Computed values

Crystal	Space group	Functional	Remark	Highest phonon wavenumber at q = 0 (without LO–TO splitting) [cm^-1]
YRu2P2	I4/mmm	DFT (PBEsol)	without LO-TO splitting	435